Formula  Case  Functional  Shortest Mo–Mo bond [Å]  Largest bonded Mo–Mo distance [Å]  Shortest Mo–O bond length to the adsorbate [Å]  Distance from Mo to its farthest bonded O neighbour in the adsorbate [Å]
clean Mo(110)  surface Mo atom (bonded to 10 Mo, and to 2 O of the adsorbate; 0.2 Å above the adsorbate-free surface's top heavy atom) beside intact adsorbed 2,2,6,6-tetramethyl-3,5-heptanedione (enol), coverage 0.65 per nm²  r²SCAN+rVV10  2.68  3.21  2.16  2.29